Computed values

Calculations on Rh2CaSi2 (I4/mmm, No. 139) (r2SCAN structure) with PBEsol + Boltzmann transport with a constant mean free path (remark: not checked against measurements) yield an orbital contribution to the transverse MR ratio (3-axis avg., B·λ = 100 T·nm) of 0.68 %, an orbital contribution to the transverse MR ratio (3-axis avg., B·λ = 1000 T·nm) of 18 %, a longitudinal orbital magnetoresistance Δρ/ρ at Bℓ = 100 T nm, averaged over three axes of 0.16 % and a longitudinal orbital magnetoresistance Δρ/ρ at Bℓ = 1000 T nm, averaged over three axes of 8.0 %.
With HSE06+D3(BJ), we obtain for V_O near the interface of amorphous HfO2 deposited on monolayer WSe2 (6.3 Å into the amorphous HfO2 from interface 2, at a site bonded to 3 Hf) (remark: one site in one model; a metastable level; the glass itself may hold the carrier; this method missed its lab check; includes rebonding) a vertical level above valence band of monolayer WSe2 (charge 0 to +1) of 0.27 eV, a reorganisation energy released in charge state +1 after vertical charge transition from 0 of 1.07 eV and a mass-weighted distortion ΔQ (+1/0) of 15.1 amu^½ Å.
Calculations on the reaction Al(CH3)3Cl* + Cu* → Al(CH3)2Cl* + Cu(CH3)* on Cu(111) with harmonic transition-state theory on r2SCAN+rVV10//rev-vdW-DF2 (remark: the same calculation in rev-vdW-DF2 missed its lab check on barriers; the saddle is only one stage's, and another may be higher; a lower minimum than the products' lies just after the saddle; DFT didn't follow the whole path) yield a log10 of the reverse rate constant in s⁻¹ at 300 °C, per site at unit coverages of 6.2.
Calculations on the Ni–Cu pair (neutral atoms, isolated) (lowest electronic state found, classical scattering by the repulsive part of the potential, Cu striking Ni at rest, by laboratory energy) with scalar-relativistic r2SCAN (remark: not checked against measurements) yield a nuclear stopping cross section per target atom at a projectile energy of 208 eV of 348 eV Å², a nuclear stopping cross section per target atom at a projectile energy of 625 eV of 657 eV Å², a nuclear stopping cross section per target atom at a projectile energy of 2083 eV of 1150 eV Å² and a nuclear stopping cross section per target atom at a projectile energy of 6248 eV of 1810 eV Å².
Calculations on interstitial Al in ZrAl3 (Pm-3m, No. 221) (Al-Al dumbbell on Al's site, oriented about ⟨001⟩) with RPBE + dilute-defect thermodynamics with r2SCAN vibrations (remark: not checked against measurements) yield a log10 ceq (per lattice site) at 400 °C, stoichiometric composition of -22.0, a log10 ceq (per lattice site) at 400 °C, Al-rich by 0.2 at.% of -21.2 and a log10 ceq (per lattice site) at 400 °C, Zr-rich by 0.2 at.% of -22.6.
With r2SCAN+rVV10, we obtain for the etch step *TaO + *Cl → TaOCl(g) (the Ta is an adatom, and takes Cl from the terrace) on Ta(110) whose terrace holds 3.3 Cl atoms per nm² (1.23 nm² cell) a ZPE correction to the activation energy of -0.02 eV.
With rev-vdW-DF2//r2SCAN+rVV10, we obtain for pyridine adsorbed on bare rutile SnO2(110) (coverage 0.78 per nm², intact) (remark: depends on the slab's thickness) an adsorption energy (negative if bound) of -1.79 eV.
With r2SCAN+rVV10, we obtain for Li adatom on free-standing graphene with a hexavacancy (one six-membered ring missing) whose 6 rim atoms are replaced by O (remark: this method missed its lab check) an adsorption energy at the most stable site, relative to the isolated atom (positive = bound) of 1.96 eV, an adsorption energy at the most stable site relative to bulk Li, negative if more stable than the bulk of -0.34 eV and a ΔE at the most stable site, relative to an adatom on the defect-free sheet of -0.58 eV.